DFT results

dimerized Si(100) (2×1) fully covered by OH/H pairs, one per dimer, with the OH groups in line along one side of the row, surface Si atom (bonded to H and 3 Si; 2.9 Å below the adsorbate-free surface's top heavy atom) beside reacted H2O2 (split into 2 × OH (on Si)), adsorbate coverage of 0.85 per nm²
functional: PBEsol ΔSCF on r²SCAN+rVV10 geometries
remark: other products may be lower
binding energy Eb of the silicon 2p3/2 level with respect to the vacuum level of the surface without adsorbates (calibrated to one measured line): 103.56 eV
Si 2p3/2 relative binding energy (substrate line set to zero): -0.15 eV

the aqueous cleavage of the Si-O bond of Si(OSiH3)3-OH (a cluster model of SiO2) by acid hydrolysis with H3O⁺, 3 further explicit waters, etchant at 1 mol/L, associative path
functional: ωB97M-V/SMD//B3LYP-D4
remark: this method missed its lab check; probably too high, as the hydronium must stay beside the bond
ΔE_elec of the reactant complex vs. separated reactants: -34.9 kJ/mol
electronic energy ΔE of the first TS (formation of the silicon-oxygen bond) with the isolated reactants as zero: 11.4 kJ/mol
electronic energy of INT (adduct) relative to infinitely separated reactants: 3.2 kJ/mol
ΔE_elec of the Si–O bond-breaking transition state TS2 vs. separated reactants: 10.7 kJ/mol
electronic energy ΔE of the product complex referenced to the free reactants: -31.3 kJ/mol

reaction Sc(acac)2* → Sc(acac)* + acac* on Sc/Si-terminated ScSi(010) (axes c < a < b), acac: acetylacetonate
functional: rev-vdW-DF2
remark: this method puts whole depositions too far uphill; the program warned about an electronic state
reaction energy with each species adsorbed separately: 1.85 eV

the reaction C2H4* → CH2CH* + H* on Al/Sc-terminated Al3Sc(111) precovered with 13.8 N per nm², 1.16 nm² cell
functional: optB88-vdW//rev-vdW-DF2
remark: not checked against measurements; the surface itself rearranges; the layer rearranges into a lower form than its reference; the layer rearranges into a higher form than its reference, and a lower one may exist; the layer has a lower arrangement that the search missed; the layer is metastable
reaction energy with each species adsorbed separately: -0.34 eV